formula & system & theory & remark & result \\
\hline
HCOOH adsorbed on β-Si3N4(0001) with 6.0 F and 6.0 NH per nm² & coverage 0.67 per nm², intact & r2SCAN+rVV10 & - & shortest hydrogen bond (O-H···F, from the adsorbate's H to the acceptor) 1.84 Å; largest change in C-O bond length on adsorption -0.018 Å; largest change in O-H bond length on adsorption 0.007 Å; largest change in C-H bond length on adsorption -0.002 Å \\
H2O adsorbed on AlN(10-10) whose surface Al and N atoms each bind a single F and a single H, respectively & associative (non-dissociative) adsorption at 1.08 nm⁻² & r2SCAN+rVV10 & - & shortest hydrogen bond (N-H···O, from the surface's H to the acceptor) 2.07 Å; largest change in O-H bond length on adsorption 0.004 Å \\
2,2,6,6-tetramethyl-3,5-heptanedione (enol) adsorbed on amorphous SiO2 with 4.1 OH per nm² & associative (non-dissociative) adsorption at 0.34 nm⁻² & r2SCAN+rVV10 & one small patch, and a learned potential made the glass; the surface is metastable, as it has a lower form & shortest hydrogen bond (O-H···O, from the surface's H to the acceptor) 1.72 Å; largest change in O-H bond length on adsorption -0.019 Å; largest change in C-O bond length on adsorption 0.015 Å; largest change in C-C bond length on adsorption -0.011 Å \\
NH3 adsorption on OH- and H-covered Si(100)-2×1, one OH and one H per dimer, all OH on the same side of the row & associative (non-dissociative) adsorption at 0.85 nm⁻² & r2SCAN+rVV10 & - & shortest hydrogen bond (O-H···N, from the surface's H to the acceptor) 1.65 Å; largest change in N-H bond length on adsorption 0.006 Å \\
hydroxylated rutile SnO2(110) with 4.7 terminal OH and 4.7 bridging OH per nm², with CO2 adsorbed & associative (non-dissociative) adsorption at 0.78 nm⁻² & r2SCAN+rVV10 & - & shortest hydrogen bond (O-H···O, from the surface's H to the acceptor) 2.27 Å; largest change in C-O bond length on adsorption 0.002 Å \\
HBr adsorbed on hydroxylated α-Al2O3(0001), with 15.3 bridging OH per nm² & coverage 0.73 per nm², intact & r2SCAN+rVV10 & at best metastable, as a reacted form is lower in r2SCAN+rVV10 & shortest hydrogen bond (Br-H···O, from the adsorbate's H to the acceptor) 1.64 Å; largest change in Br-H bond length on adsorption 0.077 Å \\
EtOH adsorbed on TiN(111), with a full layer of O in the places of the next N, and H on one O in three & associative (non-dissociative) adsorption at 1.08 nm⁻² & r2SCAN+rVV10 & an idealized termination & shortest hydrogen bond (O-H···O, from the surface's H to the acceptor) 1.63 Å; largest change in O-H bond length on adsorption 0.016 Å; largest change in C-O bond length on adsorption 0.013 Å \\
HCHO adsorbed on the hydroxylated anatase TiO2 (001) surface (4.7 terminal OH nm⁻²) & associative (non-dissociative) adsorption at 0.78 nm⁻² & r2SCAN+rVV10 & the real surface's reconstruction is left out; at best metastable, as a reacted form is lower in r2SCAN+rVV10 & shortest hydrogen bond (O-H···O, from the surface's H to the acceptor) 1.63 Å; largest change in C-O bond length on adsorption 0.015 Å; largest change in C-H bond length on adsorption -0.009 Å \\
MeSH adsorbed on 4H-SiC(0001), with one OH on each top Si atom & associative (non-dissociative) adsorption at 1.02 nm⁻² & r2SCAN+rVV10 & an idealized termination & shortest hydrogen bond (O-H···S, from the surface's H to the acceptor) 2.36 Å; largest change in S-C bond length on adsorption 0.002 Å; largest change in C-H bond length on adsorption 0.001 Å; largest change in S-H bond length on adsorption 0.000 Å \\
MeSO3H adsorbed on amorphous Si2N2O with 1.7 NH2, 3.4 OH and 3.4 NH per nm² & associative (non-dissociative) adsorption at 0.85 nm⁻² & r2SCAN+rVV10 & one small patch, and a learned potential made the glass; the surface is metastable, as it has a lower form; at best metastable, as a reacted form is lower in r2SCAN+rVV10 & shortest hydrogen bond (O-H···O, from the adsorbate's H to the acceptor) 1.56 Å; largest change in S-O bond length on adsorption -0.049 Å; largest change in O-H bond length on adsorption 0.048 Å \\
pyridine adsorbed on hydroxylated wurtzite ZnO(10-10), with 3.0 terminal OH, 3.0 bridging OH and 3.0 H2O per nm² & associative (non-dissociative) adsorption at 0.75 nm⁻² & r2SCAN+rVV10 & - & shortest hydrogen bond (O-H···N, from the surface's H to the acceptor) 1.94 Å \\
HF adsorbed on GaN(10-10), with one F on each top Ga and one H on each top N & coverage 1.01 per nm², intact & r2SCAN+rVV10 & - & shortest hydrogen bond (F-H···F, from the adsorbate's H to the acceptor) 1.68 Å; largest change in F-H bond length on adsorption 0.025 Å \\